With rev-vdW-DF2, we obtain for Ni/Si-terminated NiSi(111) with adsorbed BC a nearest-neighbour B_ads–Si_surf distance of 2.01 angstrom, a nearest-neighbour B_ads–Ni_surf distance of 2.28 angstrom, a nearest-neighbour C_ads–Si_surf distance of 1.83 angstrom, a nearest-neighbour C_ads–Ni_surf distance of 2.10 angstrom and a length of the B–C bond in the adsorbed state of 1.52 angstrom.
With rev-vdW-DF2, we obtain for atomic B adsorbed on Si-terminated MnP-type RhSi(011) (axes b < a < c) a nearest-neighbour B_ads–Si_surf distance of 1.95 angstrom and a nearest-neighbour B_ads–Rh_surf distance of 2.15 angstrom.
With rev-vdW-DF2, we obtain for atomic B on the mixed Co/Si-terminated CoSi(100) surface a nearest-neighbour B_ads–Si_surf distance of 1.91 angstrom and a nearest-neighbour B_ads–Co_surf distance of 1.98 angstrom.